Calculations on Ga on the Al site paired with an O monovacancy (GaAl–VO) in corundum (Al$_2$O$_3$) (charge -2, atom: Ga with 4 O at 2.13 to 2.73 Å and 3 Al at 2.33 to 2.65 Å, part of the defect) with r2SCAN yield a Bader charge of Ga (ground state) of -0.47 e.